First-principles data

At the r2SCAN level, GeSiO4 in I41md (+3% biaxial strain in the (001) plane, other dimensions held) shows a nearest-neighbor distance averaged over all atoms of 1.791 Å, a shortest center-to-vertex distance in the Si coordination polyhedron of 1.768 Å and a distance from silicon to the furthest atom in its first coordination sphere of 1.939 Å.
At the PBEsol level, tetragonal ZrRh8 in I4/mmm shows a calculated E_gap of 0.00 eV.
According to AM05, hexagonal Pt2Si3 in P6_3/mmc (uniaxially strained by +0.5% along [11-20]) has a calculated E_gap of 0.00 eV.
At the LDA level, URhAl in P-62m shows a density of electronic states g(E) within roughly 0.2 eV on either side of the Fermi level of 1.836 states/eV per atom, a spin polarization near the Fermi level of 49.70 % and a max. atomic spin moment m_s of 1.420 μB. As measured, URhAl (P-62m) has an ordered moment of 0.94 μB (ZrNiAl type, for U, polarized neutron diffraction).
At the rVV10 level, Ta2RhTe6 in C2/m shows a formation energy from the elements of -0.26 eV per atom.
According to r2SCAN, In4Sb3Se in Cmmm has a mass per unit volume of 6.840 g cm⁻³, a nearest-neighbor distance averaged over all atoms of 3.008 Å, an a-axis length of 8.604 Å, a lattice constant b of 12.06 Å, a lattice constant c of 4.228 Å and a mean In-site bond distance (CN = 6) of 3.016 Å.
At the HSE06 level, tetragonal Ni9GeSb2 in P4/mmm (uniaxially strained by -1% along [001]) shows a calculated E_gap of 0.00 eV.
According to HSE06, Pd3S in Cmcm (-2% biaxial strain in the (010) plane) has a calculated E_gap of 0.00 eV.
At the PBEsol level, rhombohedral LaKSeTe in R3m shows a hole effective mass m_h* harmonically averaged over directions of 0.554 mₑ.
According to LDA, W5Te8 in C2/m (remark: doubtful: it includes the strain energy of another functional's geometry) has a formation energy from the elements of 0.20 eV per atom.
According to r2SCAN, BeAu2F4 in I-42m has an atomic volume of 14.4 Å³/atom.
According to optB88-vdW, monoclinic C12H12S4 in P2_1/c (under 3 GPa) has a hole effective mass m_h* harmonically averaged over directions of 0.696 mₑ.
According to HSE06, tetragonal La2W in I4/mmm has a formation energy from the elements of 0.71 eV per atom.
At the PET-OMat-S (machine-learned potential) level, rhombohedral Ta2Cr3Cu in R-3m shows a formation energy from the elements of -0.01 eV per atom.
At the OFR2 level, tetragonal HfTiCu in P4/nmm ((110)-plane biaxial strain: +1.5%) shows a density of electronic states g(E) within roughly 0.2 eV on either side of the Fermi level of 0.547 states/eV per atom.
At the MN15 level, triclinic SrAg2SnS3Se in P1 shows an E_onset (α = 10 μm⁻¹) of 4.221 eV, a reflectance at 589 nm of 16.48 %, a n at 589 nm of 2.366, an extinction coefficient at 589 nm of 0.000, a n at 193 nm of 2.632 and an extinction coefficient at 193 nm of 1.306.
At the PBEsol level, tetragonal SmCo2P2 in I4/mmm (uniaxially strained by -0.8% along [001]) shows an a-axis length of 3.811 Å, a lattice constant c of 9.546 Å, a mass per unit volume of 7.911 g cm⁻³, a nearest-neighbor distance averaged over all atoms of 2.369 Å, a shortest center-to-vertex distance in the Sm coordination polyhedron of 2.970 Å and a distance from samarium to the furthest atom in its first coordination sphere of 3.054 Å.
At the rSCAN level, fcc elemental ruthenium ((111) in-plane biaxial strain of +1%, no out-of-plane cell relaxation) shows a density of electronic states g(E) within roughly 0.2 eV on either side of the Fermi level of 1.077 states/eV per atom, a Fermi velocity averaged over the Fermi surface of 6.905 10⁵ m/s, an energy relative to the unstrained structure of 6.569 meV/atom and an average in-plane stress (tensile positive) of 7.694 GPa.
At the r2SCAN level, rhombohedral MoCo3Si4 in R3 ((0001)-plane biaxial strain: +1%) shows an ε_⊥ (normal to the (0001) plane) of -0.816 %.
According to PBEsol, Cu2ZnSiO4 in C2/m has a calculated E_gap of 1.21 eV.
According to PBEsol+SOC, FeGa2Al6 in P-62m (spins up-up-down) has a total magnetic moment per atom of 0.01 μ_B/atom.
According to r2SCAN, monoclinic Cd2Ta3O8 in C2/m (with the lattice vectors of Mg2Ta3O8) has a density of electronic states g(E) within roughly 0.4 eV on either side of the Fermi level of 0.259 states/eV per atom.
At the r²SCAN+D3(BJ) level, Sn3Pt2Se10 in P-3m1 shows a mass per unit volume of 7.079 g cm⁻³, a nearest-neighbor distance averaged over all atoms of 2.631 Å, an a-axis length of 3.785 Å, a lattice constant c of 29.04 Å and a mean Se-site bond distance (CN = 3) of 2.632 Å.
At the PBEsol level, orthorhombic CrRuP in Pnma (remark: doubtful: the gap is so narrow that the bands may be crossed or inverted) shows a calculated E_gap of 0.08 eV.
According to PBEsol, triclinic Cu2ZnSiS3Te in P1 has a mass per unit volume of 4.725 g cm⁻³, a nearest-neighbor distance averaged over all atoms of 2.263 Å, an a-axis length of 6.572 Å, a lattice constant b of 6.626 Å and a lattice constant c of 7.619 Å.
At the r2SCAN level, hexagonal ZrRuSi in P-62m ([1-100], [0001] shear strain component = +1.2%) shows a nearest-neighbor distance averaged over all atoms of 2.572 Å, a shortest center-to-vertex distance in the Zr coordination polyhedron of 2.716 Å and a distance from zirconium to the furthest atom in its first coordination sphere of 3.059 Å.
According to HSE06, orthorhombic Be8HfSc3 in Fmmm has a calculated E_gap of 0.00 eV.
At the r²SCAN+rVV10 level, orthorhombic Nb8Fe in Fmmm (under 4 GPa) shows an atomic volume of 16.6 Å³/atom.
At the HSE06 level, tetragonal Na3MnO4 in I-42m shows a formation energy from the elements of -1.55 eV per atom.
At the r²SCAN+D3(BJ) level, hexagonal Nb3VSe8 in P-6m2 shows a density of electronic states g(E) within roughly 0.4 eV on either side of the Fermi level of 0.360 states/eV per atom, a spin polarization near the Fermi level of -26.34 %, a G_H of 26.81 GPa, a Young's modulus (Voigt–Reuss–Hill average) of 66.83 GPa, an elastic stiffness constant C11 of 146.7 GPa and an elastic stiffness constant C12 of 47.10 GPa.
According to LDA, trigonal Ti2Sn3S6Se4 in P3m1 (remark: doubtful: it includes the strain energy of another functional's geometry) has a formation energy from the elements of -0.76 eV per atom.
According to r2SCAN, orthorhombic IrB2 (iridium diboride) in Pmmn (under 10 GPa) has a reflectance at 589 nm of 55.76 %, a n at 589 nm of 2.462, an extinction coefficient at 589 nm of 3.205, a n at 193 nm of 2.244 and an extinction coefficient at 193 nm of 1.697.